Simulation summary

According to r²SCAN+rVV10, Cs6 I4 Se1 (R-3c) has a cell volume per atom of 52.5 A^3/atom.
According to r2SCAN, ordered RhIn0.5Ga0.5 (P4/mmm) has a crystal density of 10.81 g/cc, a decomposition energy (negative if stable) of 9 meV/atom, an atomization energy per atom of 4.65 eV atom⁻¹ and a D(E_F) of 0.30 per eV per atom.
According to r²SCAN+rVV10, the (102) surface of Zn2GeSiAs4 (I-4) has a specific surface energy of 0.92 J m⁻².
At the r2SCAN level, B19 WIr (remark: −1.38 eV on another face) shows an O adsorption energy (r2SCAN) of -0.81 eV.
At the r²SCAN+rVV10 level, Bi1 Nb3 Te3 (P6_3/m) shows a bulk modulus K of 68 GPa.
When AgGaSnSe4 (tetragonal) is measured, the band gap is 1.7 eV. At the HSE06 level, AgGaSnSe4 (I-4) shows a calculated E_gap of 1.84 eV.
According to r2SCAN, a (210)-oriented surface of Er1 Ge1 Mn1 (Pnma) (remark: on (210), with the saddle 0.01 eV below the gas) has a r²SCAN barrier height E_b for dissociative chemisorption of gaseous NH3 of 0.00 eV.
According to r²SCAN+rVV10, S5 Sc6 (C2/m) has a crystal density of 3.51 g/cc, a decomposition energy (negative if stable) of 6 meV/atom, an atomization energy per atom of 5.64 eV atom⁻¹ and a D(E_F) of 0.44 per eV per atom.